LaGeTaO6 (#163) by MACE-MPA-0 (machine-learned potential) (remark: without LO-TO splitting) → top zone-centre optical mode 728 1/cm